According to GFN1-xTB (tight binding), Mo3 S5 Te1 in P3m1, no. 156 (remark: doubtful: it relaxed to a cell whose proportions differ from the given one's by over 8%) has an elastic constant C33 of 110.0 GPa, an elastic constant C44 of 18.34 GPa and a Poisson's ratio (Hill average) of 0.269.
At the PBEsol level, In2Ga3Sb5 in R3m shows an elastic constant C33 of 93.10 GPa, an elastic constant C44 of 22.59 GPa, a Poisson's ratio (Hill average) of 0.277, a Vickers hardness (empirical estimate) of 3.737 GPa, a longitudinal speed of sound in a polycrystal of 3.777 km/s and a transverse speed of sound in a polycrystal of 2.099 km/s.
At the PBEsol level, Al2 In1 Ni3 in P4/mmm, no. 123 shows an elastic constant C33 of 236.0 GPa, an elastic constant C44 of 87.56 GPa, a Drude plasma energy (mean over directions) of 6.327 eV, a Drude plasma energy (in the basal plane) of 6.844 eV, a Drude plasma energy (along c) of 5.140 eV and a resistivity times mean free path, ρλ (mean over directions) of 9.265 10⁻¹⁶ Ω m².
According to PBEsol, Sr3Ti2GeO9 in P-3m1 has an elastic constant C33 of 352.0 GPa, an elastic constant C44 of 115.9 GPa, a Poisson's ratio (Hill average) of 0.236, a longitudinal speed of sound in a polycrystal of 7.894 km/s, a transverse speed of sound in a polycrystal of 4.639 km/s and an elastic Debye temperature of 678.3 K.
According to PBEsol, MoNi6Al in P4/mmm has an elastic constant C33 of 316.8 GPa, an elastic constant C44 of 137.4 GPa, a Poisson's ratio (Hill average) of 0.298, a longitudinal speed of sound in a polycrystal of 6.468 km/s, a transverse speed of sound in a polycrystal of 3.469 km/s and an elastic Debye temperature of 515.7 K.
According to PBEsol, Ca1 In1 Zn2 in P4/mmm, no. 123 has an elastic constant C33 of 73.04 GPa, an elastic constant C44 of 34.43 GPa, a Drude plasma energy (mean over directions) of 7.516 eV, a Drude plasma energy (in the basal plane) of 6.980 eV, a Drude plasma energy (along c) of 8.486 eV and a resistivity times mean free path, ρλ (mean over directions) of 8.354 10⁻¹⁶ Ω m².
At the PBEsol level, MgAl2Se4 in I-42m shows an elastic constant C33 of 47.93 GPa, an elastic constant C44 of 20.04 GPa and a Poisson's ratio (Hill average) of 0.299.
At the PBEsol level, Sc2Pd3In2 in R-3m shows an elastic constant C33 of 203.9 GPa, an elastic constant C44 of 26.77 GPa, a Poisson's ratio (Hill average) of 0.337, a longitudinal speed of sound in a polycrystal of 4.471 km/s, a transverse speed of sound in a polycrystal of 2.215 km/s and an elastic Debye temperature of 278.7 K.